Within DFT-LDA, ordered ZnS0.75Se0.25 (P3m1, No. 156) is found to have a calculated direct band gap of 1.623 eV.

ScInN2 (C2/m) was studied in DFT (PBEsol), where its calculated direct band gap equals 1.127 eV.

ordered Sc0.6Al0.4N (C2/m, No. 12) was studied in DFT (PBEsol), where its calculated direct band gap equals 1.369 eV.

The (11-20) surface of ScAlN2 (R3m) (9.8 Å film) was studied in hybrid DFT (HSE06), where its calculated direct band gap equals 3.006 eV.

Experiment gives bulk Al4SiO8 (mullite, Pbam) a band gap of 7.7 eV (single crystal, electron energy loss). The (001) surface of Al4SiO8 (C2/m) (7.4 Å film) was studied in DFT (PBE), where its calculated direct band gap equals 2.343 eV.

As measured, bulk NaCl (cubic, Fm-3m) has a band gap of 8.8 eV. Within vdW-DF-cx, the (001) surface of rock-salt NaCl (Fm-3m) (8.4 Å film) is found to have a calculated direct band gap of 5.321 eV.

Within HSE06@PBE, a (100)-oriented surface of Zn6SeTe5 (C2, No. 5) (slab thickness = 6.4 Å) is found to have a calculated direct band gap of 2.314 eV.

Within HSE06@PBE, GaCsS2-mC16 is found to have a calculated direct band gap of 4.265 eV.

Within HSE06@PBE, SnGeSb4Te8 (P2/m, No. 10) (remark: doubtful: the step to a band edge, which was taken from another method's bands, may not hold here) is found to have a calculated direct band gap of 0.421 eV.

When bulk ZnTe (sphalerite, F-43m) is measured, the band gap is 2.2 eV. The (110) surface of ZnTe (F-43m) (6.5 Å film) was studied in hybrid DFT (HSE06), where its calculated direct band gap equals 2.623 eV.

Within HSE06@PBE, a (11-20)-oriented surface of AlBP2 (P3m1, No. 156) (slab thickness = 10.5 Å) is found to have a calculated direct band gap of 1.686 eV.

As measured, CuGaSe2 (I-42d) has a band gap of 1.68 eV (chalcopyrite, 300 K). chalcopyrite CuGaSe2 (I-42d) was studied in DFT (PBE) (remark: doubtful: the gap is so narrow that the bands may be crossed or inverted), where its calculated direct band gap equals 0.054 eV.